CsOs2O6 [Fd-3m] was studied in AM05, where its μ_spin(Os) equals 0.00 μ_B.